Simulation summary

Calculations on the recoil ejection of F from the surface of OH-covered amorphous HfO2 (6.7 nm⁻²) whose OH was then replaced by F at 3.3 nm⁻² (F atom 1.93 Å below the topmost atom, with 2 F-Hf bonds to the surface, 9.932 eV recoil along the outward surface normal, 1.19 nm² cell, 0 K, single trajectory) with r2SCAN molecular dynamics (remark: the fragment may still share charge with the slab where its flight was stopped; a learned potential made the glass) yield a kinetic energy of the F along the normal (at 48.13 fs) of 2.62 eV, a kinetic energy of the F along the normal (at 58.63 fs) of 2.30 eV and a kinetic energy of the F along the normal (at 69.13 fs) of 2.09 eV.